[PBE] pyrite-type copper disulfide, substitutional Ni on the Cu site (Ni_Cu), substitution level 1/8: density of electronic states g(E) within roughly 0.4 eV on either side of the Fermi level = 0.483 states/eV per atom
[PBEsol] anatase hafnium oxide(001) surface, 10.5 Å thick: surface energy σ = 1.37 J/m2
[vdW-DF] K4 Pd1 Pt1(11-20) surface (space group R-3m), 5.4 Å thick: E_vac − E_VBM = 2.17 eV
[vdW-DF] B1 Co1 Ni1(110) surface (space group Fmmm), 7.1 Å thick: magnetic moment per atom = 0.31 μB per atom
[PBEsol] RbSn3, (0001) film, about 8 Å thick, with Ba for the outermost Rb: average nearest-neighbour interatomic distance = 3.152 Å, vertical distance between the top and bottom atoms = 4.899 Å, shortest interatomic distance between a substituted site and the remainder of the film = 3.396 Å
[PET-OMat-S (machine-learned potential)] ordered InP0.8Sb0.2(100) surface (space group I-4m2), 6.4 Å thick: surface energy σ = 0.53 J/m2
[PBE] Al2 Si2 Sr1 (space group P-3m1): density of electronic states g(E) within roughly 0.4 eV on either side of the Fermi level = 0.124 states/eV per atom
[r²SCAN] C1 Li1 (space group Immm), neutral Li antisite on the C site (Li_C), C-rich limit, 32-atom supercell (remark: doubtful: it includes the strain energy of another functional's geometry): formation energy E_f = 4.32 eV
[PBE+D3(BJ)] ordered CdSe0.5Te0.5 (space group P3m1), substitutional Cl on the Se site (Cl_Se), substitution level 1/9: energy of substitution = 0.22 eV
[PBEsol] Au3Sb4Sn2 (space group P-3m1), Ga substituting for Sb (site 2 of 2), 6.25% Ga: density of electronic states g(E) within roughly 0.4 eV on either side of the Fermi level = 0.363 states/eV per atom
[LDA] Si2Ge2H, sheet, with F for the outermost H: E_vac − E_VBM = 7.56 eV
[r²SCAN] HfW2TiSi4 (space group Pm): density of electronic states g(E) within roughly 0.4 eV on either side of the Fermi level = 0.522 states/eV per atom
[HSE06] ordered W0.5Mo0.5S1.5Se0.5, 2D slab: calculated VBM–CBM gap = 2.15 eV
[PW91] wurtzite silicon carbide, substitutional Cl on the C site (Cl_C), substitution level 1/18 (remark: doubtful: it includes the strain energy of another functional's geometry): energy of substitution = 6.65 eV
[PBEsol] vacancy-ordered double perovskite cesium hexabromoplatinate(110) surface, 7.5 Å thick: EA = 4.78 eV
[PBEsol] C1 Hf1 N1 Nb1(11-20) surface (space group R3m), 6.4 Å thick (remark: doubtful: it includes the strain energy of another functional's geometry): surface energy σ = 3.30 J/m2